a mean-field microkinetic model on r2SCAN+rVV10//rev-vdW-DF2 (worse than guessing on published processes) run on thermal ALD of Co on Co(0001) from Co(iPr-amd)2, then O2, then NH3, doses: 10 Pa for 2 s then 100 Pa for 10 s then 100 Pa for 10 s, with 5 s purges, iPr-amd: N,N'-diisopropylacetamidinate (remark: this model missed its lab check; the precursor already loosens a ligand as it lands; the model has no sink for the precursor's carbon, so any that stays limits growth; the precursor may be bound too weakly, as this method favours another spin; saturation is unsure, as dense layers rebuild the surface; no growth of Co, with solid Co3O4 favoured; that may be false, as this functional puts deposition too far uphill) finished: net Co growth per cycle (100 °C) = 0.00 atoms/nm², net Co growth per cycle (200 °C) = 0.00 atoms/nm², net Co growth per cycle (300 °C) = 0.00 atoms/nm²
r2SCAN meta-GGA run on VSi2 (P6222), cleavage on the (0001) plane, C40 structure, cut between atomic planes 2.11 Å apart, with V and Si outermost on both sides finished: density of broken bonds = 33.7 per nm², longitudinal elastic stiffness along the plane's normal = 468 GPa